At the HSE06@PBE level, the (110) surface of PbSnO2 (space group Imma, #74) (d_slab = 7.9 Å) shows an ionization energy of 5.12 eV. At the DFT-LDA level, a neutral Se vacancy (next to 3 Sb) in a sheet of GeSb2Se2Te2 (28-atom cell) (remark: doubtful) shows an ionization energy of 6.02 eV. At the DFT (PBEsol) level, the (100) surface of LiBiSeTe (space group Pmn2_1, #31) (d_slab = 4.4 Å) shows an ionization energy of 4.88 eV. According to DFT (PBEsol), the (11-20) surface of CSi3 (space group P3m1, #156) (d_slab = 8.4 Å) has an ionization energy of 4.64 eV.